- orthorhombic AlSiCN [Pmn2<sub>1</sub>, orthorhombic]: r²SCAN shear modulus 160 GPa, Young's modulus 386 GPa
- tetragonal AlPt<sub>4</sub>Fe<sub>3</sub> [P4/mmm, tetragonal]: r²SCAN magnetic moment 1.4 μB/atom
- Rb2Lu4Cu4S9 [C2/m], (100) surface: r²SCAN surface energy 0.5 J/m2
- spinel Ga<sub>2</sub>CoO<sub>4</sub>: HSE06 Young's modulus in HSE06 219 GPa, shear modulus in HSE06 83 GPa, bulk modulus 197.1 GPa
- orthorhombic Ti<sub>3</sub>GeO<sub>8</sub> [Cmmm, orthorhombic]: HSE06 theoretical band gap 3.1 eV
- triclinic LiCoPO<sub>5</sub>H [P-1, triclinic]: r²SCAN density 3.73 g/cm³, energy above competing phases -7 meV/atom, cohesive energy 4.84 eV/atom
- orthorhombic NiLi<sub>3</sub>O<sub>3</sub> [Pnnm, orthorhombic]: r2SCAN+U shear modulus 36.4 GPa, Young's modulus 95 GPa
- Ba9Sc2Si6O24 [R-3]: r²SCAN magnetic moment 0.0 μB/atom
- hexagonal Ti<sub>2</sub>Zr(10-11) slab [P6/mmm, hexagonal]: r²SCAN work function 3.8 eV
- hexagonal TaInSe<sub>2</sub> [P-6m2, hexagonal]: r²SCAN density 7.87 g/cm³, energy above competing phases -11 meV/atom, states at Fermi level 0.39 per eV per atom
- rhombohedral Fe<sub>3</sub>MnSi<sub>4</sub>(11-23) slab [R3, rhombohedral]: r²SCAN surface energy 2.0 J/m2
- triclinic AlInCu<sub>2</sub>Se<sub>2</sub>S<sub>2</sub> [P1, triclinic]: HSE06 theoretical band gap 1.7 eV